- monoclinic Bi4Se4ICl3 [Cm, #8]: PET-MAD-S 1.6+D3(BJ) (machine-learned potential) E_f -0.76 eV per atom
- akimotoite (MgSiO3) [R-3], +6.75% shear strain between [11-20] and [0001]: HSE06+BSE RI at 589 nm (incl. excitons) 1.790 [experiment: unstrained MgSiO3 (clinoenstatite): refractive index = 1.654 (at 589 nm, single listed index)]
- rhombohedral AlPt2Y [R-3m, #166]: DFT (PBEsol) density of states N(E) averaged over approximately E_F ± 0.2 eV 0.472 states/eV per atom, mean carrier speed at the Fermi energy 6.339 10⁵ m/s, polycrystalline shear modulus in the Voigt-Reuss-Hill approximation 43.65 GPa, VRH Young's modulus 116.5 GPa, elastic modulus C11 216.9 GPa, elastic modulus C12 111.9 GPa
- tetragonal HfAg2MgTe4 [I-42m, #121]: DFT (PBEsol) bulk modulus B_0 44 GPa
- cubic ScGd3O [Pm-3m, #221], at 1.5 GPa: HSE06 hybrid DFT (remark: not the ground state; without LO-TO splitting) highest optical phonon frequency at Γ 269 cm^-1
- tetragonal Cd4BeS5 [I-4, #82], at 1 GPa: r2SCAN meta-GGA static dielectric constant κ 8.9
- monoclinic ZnHg2CdS4 [Cm, #8], -0.5% uniaxial strain along [100]: GLLB-SC calculated minimum direct band gap 1.182 eV
- trigonal InB2P2Sb [P3m1, #156]: DFT-LDA V/N 17.6 Å³/atom
- tetragonal LiScBa2O4 [P4/mmm, #123]: MACE-MPA-0 (machine-learned potential) polycrystalline shear modulus in the Voigt-Reuss-Hill approximation 28.59 GPa, VRH Young's modulus 75.74 GPa, elastic modulus C11 149.5 GPa, elastic modulus C12 40.81 GPa, elastic modulus C13 34.39 GPa, elastic modulus C33 131.9 GPa
- tetragonal NiCaBN [P4/nmm, #129]: rMS-RPBEl density of states N(E) averaged over approximately E_F ± 0.2 eV 0.142 states/eV per atom
- orthorhombic PtSrH4 [Immm, #71]: DFT (PBEsol) (remark: without LO-TO splitting) highest optical phonon frequency at Γ 2097 cm^-1
- rhombohedral AuNb2C [R3m, #160]: DFT (PBEsol) bulk modulus B_0 210 GPa
- trigonal CuNiIr [P3m1, #156], on the lattice of CoNiCu: WC net spin moment 0.16 μB per atom
- perovskite magnesium metagermanate: PBEsol+D3(BJ) E_f -2.25 eV per atom [experiment: MgGeO3 (phase not stated): formation enthalpy = -1208.3 kJ/mol (298 K)]
- rhombohedral Bi2Ca3Ba3SbH3 [R32, #155], at 2 GPa: r2SCAN meta-GGA calculated bandgap 1.00 eV
- monoclinic Sr4Se2BrCl3 [Cm, #8]: r2SCAN meta-GGA average Se-site bond length (6 nearest neighbors) 3.168 Å